DFT results

C_i–Al_Si in diamond cubic elemental silicon (charge 0, spin 1/2, about C2v symmetry, nucleus: Si with 4 Si at 2.36 to 2.37 Å, 4.95 Å from the atom with the most spin, mean of 4 alike) was studied in r2SCAN on HSE06 geometries, where its local spin population from Voronoi analysis equals 0.002 electrons.